Computed values

Q: What does r2SCAN+rVV10 give for the (100) NaIO$_3$ surface (space group Pnma) (6.4 Å thick film)?
A: The ionization energy is 7.33 eV.

Q: What does r2SCAN meta-GGA give for neutral V$_{Si}$ (9-fold site) in Y$_3$GaSi$_3$ (space group Imm2) (supercell of 35 atoms)?
A: The density of states within about 0.4 eV of the Fermi energy is 0.499 states/eV per atom.